Calculated properties

1. CuPt-ordered In2AsSb (space group R3m): LDA (remark: doubtful: it includes the strain energy of another functional's geometry) heat of formation -0.1 eV atom⁻¹
2. TaMo₂ReS₈ (space group Pmm2, No. 25): vdW-DF-C09 (remark: doubtful: it includes the strain energy of another functional's geometry) heat of formation -1.2 eV atom⁻¹
3. PtPdCo₂Si₄ (space group Pm, No. 6): PBEsol (remark: doubtful: it includes the strain energy of another functional's geometry) heat of formation -0.6 eV atom⁻¹
4. AlNbO₂ (space group R3̄m, No. 166): PBEsol heat of formation -1.8 eV atom⁻¹
5. HfPdSe₄ (space group P2/m, No. 10): LAK (remark: doubtful: it includes the strain energy of another functional's geometry) heat of formation -0.8 eV atom⁻¹
6. gamma′-AlNi₃ (space group Pm3̄m, No. 221): r2SCAN+rVV10 (remark: doubtful: it includes the strain energy of another functional's geometry) heat of formation -0.4 eV atom⁻¹ [lab value: formation enthalpy = -36.6 kcal/mol, or -0.397 eV/atom (L1_2)]
7. As2Te2Se (space group R3m): LDA (remark: doubtful: it includes the strain energy of another functional's geometry) heat of formation 0.0 eV atom⁻¹
8. MgHg₄S₄Se (space group R3m, No. 160): PW91 heat of formation -0.6 eV atom⁻¹
9. InGaAs₂ (space group R3̄m, No. 166): PET-MAD-S 1.6 (machine-learned potential) heat of formation -0.1 eV atom⁻¹
10. ZrPN3 (space group Amm2): PET-MAD-S 1.6 (machine-learned potential) heat of formation -1.0 eV atom⁻¹
11. Pb₂In₂O₅ (space group Ima2, No. 46): PBE+D3 heat of formation -1.3 eV atom⁻¹
12. NbW (space group R3̄m, No. 166): PBEsol heat of formation 0.4 eV atom⁻¹